{"formula": "monoclinic HfO2", "sg": "P21/c", "case": "Lu on Hf's site next to interstitial Li, charge +1, spin 1/2, about C1 symmetry, nucleus: Lu with 7 O at 2.18 to 2.31 Å and 1 Li at 2.60 Å, part of the defect, 2.31 Å from the atom with the most spin", "xc": "PBEsol on HSE06 geometries", "remark": "the isotropic part lacks core polarization", "isotropic ¹⁷⁵Lu hyperfine coupling a [MHz]": -14.3, "anisotropic ¹⁷⁵Lu hyperfine constant b (A∥ = a + 2b) [MHz]": 1.29}